isolated MgO(100) slab of 7 cation planes built from the B1 (Fm-3m) phase, 3×3 cell, bare, doped with 1 Ca for Mg per 79 Å² cell, dopants in the second cation layer / LDA on r2SCAN+rVV10 geometries (remark: the same calculation in r2SCAN+rVV10 missed its lab check) / segregation energy from the film's middle (negative if favorable) -0.021 eV per Ca
CH2C(a) → CHC(a) + H(a) on the Ir(111) surface with a preadsorbed iodine density of 3.9 atoms/nm², in-plane cell area 1.03 nm² / harmonic transition-state theory on RPBE//rev-vdW-DF2 / log10 of the rate constant of the forward reaction in s⁻¹ at 200 °C -2.2 / log10 of the rate constant of the forward reaction in s⁻¹ at 300 °C 0.6 / log10 of the rate constant of the forward reaction in s⁻¹ at 400 °C 2.5 / log10 of the reverse rate coefficient in s⁻¹ per surface site at 300 °C, for unit coverages of the reacting species 7.6
loss of one O atom from adsorbed CH3C(O)CHC(CH2)O to the surface, forming CH3C(O)CHCCH2* and O*, on Si-terminated NiSi2(111) / harmonic transition-state theory on optB88-vdW//rev-vdW-DF2 (remark: the same calculation in rev-vdW-DF2 missed its lab check on barriers; the surface itself rearranges) / log10 of the rate constant of the forward reaction in s⁻¹ at 200 °C 6.7 / log10 of the rate constant of the forward reaction in s⁻¹ at 300 °C 7.7 / log10 of the rate constant of the forward reaction in s⁻¹ at 400 °C 8.4 / log10 of the reverse rate coefficient in s⁻¹ per surface site at 300 °C, for unit coverages of the reacting species 7.9
indium gallium zinc oxide (ZnInGaO4) (space group R3m, rhombohedral), substitutional boron on the zinc site, orientationally averaged, ordered configuration, +1 charge state, without scattering by free carriers / HSE06 (partly with r2SCAN force constants) + T-matrix and Boltzmann transport (remark: the same calculation in r2SCAN missed its lab check on dopants that give free carriers; the defect's scattering is probably a little low; the real, disordered material conducts heat much less well) / critical defect concentration for a 10% drop in κ_L at 300 K 2.2e+19 cm^-3 / critical defect concentration for a 50% drop in κ_L at 300 K 5.4e+20 cm^-3
native molybdenum oxide, modeled as amorphous MoO3 with 4.1 OH groups per nm², compared with amorphous SiO2 with 4.1 OH groups per nm², initial uptake of (ethylcyclopentadienyl)(pyrrolyl)ruthenium with no inhibitor, P_prec = 10 Pa / transition-state theory on r2SCAN+rVV10 (no better than guessing on published processes) (remark: this method missed its lab check on sticking probabilities; first steps on ideal surfaces, not a film's selectivity; one patch of a glass that a learned potential made; the limits are for a further step that takes 1 s or no time; the slab has a lower form; this approach missed its lab check on selectivity; uptake on SiO2 is rough; uptake on oxidised Mo is rough) / lower bound on log10 of the oxidized Mo:SiO2 uptake-rate ratio at 150 °C 0.0 / upper bound of the log10 uptake-rate ratio of oxidised Mo to SiO2 at 150 °C 7.1
ferroelectric lithium niobate (space group R3c, rhombohedral), substitutional tin on the lithium site, under the most favourable growth conditions for the dopant, Δμ_Sn = 0 eV and Δμ_Li = -2.35 eV relative to the elemental phases / r2SCAN with HSE06 band edges (remark: not checked against measurements) / formation energy at the VBM for charge state +3 -9.82 eV / formation energy at the VBM for charge state +1 -1.43 eV / E_form (E_F at midgap) -2.28 eV
clean Si(001)-(2×1) surface, band of the scissor of SiH2 bonded to two Si (one mode per cell) at the reacting site after the step SiH2(g) → SiH2* (at the two atoms of one dimer (bare Si and bare Si)), in-plane cell area of 2.4 nm² / r2SCAN+rVV10 (remark: the product may have lower forms) / harmonic wavenumber 880 cm⁻¹ / harmonic wavenumber after deuteration (H → D) 645 cm⁻¹
beta-Ga2O3 (space group C2/m), N on O's site, on the 4i site with 3 Ga neighbours at a mean 1.87 Å, with the pure elements as reservoirs / HSE06 (remark: not checked against measurements) / E_form (E_F at midgap) 4.45 eV / q minimizing the formation energy E_f(q) at E_F = E_g/2 above the VBM 0.00 e / formation energy at the VBM for charge state +1 2.79 eV / formation energy at the VBM for charge state 0 4.45 eV / formation energy at the VBM for charge state -1 7.43 eV
surface dissociation step C2H4(ad) → 2 CH2(ad) on rhodium(111) / harmonic transition-state theory on RPBE//rev-vdW-DF2 / log10 of the rate constant of the forward reaction in s⁻¹ at 200 °C -1.3 / log10 of the rate constant of the forward reaction in s⁻¹ at 300 °C 1.1 / log10 of the rate constant of the forward reaction in s⁻¹ at 400 °C 2.8 / log10 of the reverse rate coefficient in s⁻¹ per surface site at 300 °C, for unit coverages of the reacting species 4.0 / log10 of the fraction of gas-phase collisions with the surface that lead to reaction at 300 °C -10.8
2-atom Cu cluster on θ-TaN(0001) with a full layer of NH in the sites of the next N, most stable configuration found, no reaction with the surface / r2SCAN+rVV10 (remark: this method missed its lab check; the program warned about an electronic state; the slab's magnetism may be an artefact; an idealized termination) / energy gain per atom on clustering of isolated adatoms (positive if clustering is favorable) 0.00 eV / energy to remove one atom from the cluster as an isolated adatom 0.00 eV / E/atom above the bulk metal 2.15 eV / average energy per atom needed to remove all atoms of the cluster from the surface to vacuum as free atoms 1.99 eV
the gas-phase dissociation Mg(OH)(OiPr)⁻ → Mg(OiPr)⁻ + OH / ωB97M-V//ωB97X-D3(BJ) (remark: not checked against measurements) / ΔE of dissociation at 0 K 3.63 eV
4H-silicon carbide, substitutional zirconium on the carbon site, 4H crystal with 1E20 cm-3 defects of charge +1 and spin 2S = 1, Zr sitting off the k-type C lattice site, carrier-phonon scattering omitted / PBEsol (partly with r2SCAN force constants) + T-matrix and Boltzmann transport (remark: the same calculation in r2SCAN missed its lab check on dopants that give free carriers; leaves out scattering by the defect's spin or reorientation; from a small supercell, whose images affect the defect strongly) / mean phonon-defect scattering rate at 2 THz (mass perturbation only) 0.81 ns⁻¹ / mean phonon-defect scattering rate at 3 THz (mass perturbation only) 5.9 ns⁻¹ / mean phonon-defect scattering rate at 4 THz (mass perturbation only) 35 ns⁻¹ / mean phonon-defect scattering rate at 6 THz (mass perturbation only) 310 ns⁻¹ / mean phonon-defect scattering rate at 8 THz (mass perturbation only) 78 ns⁻¹ / mean phonon-defect scattering rate at 12 THz (mass perturbation only) 72 ns⁻¹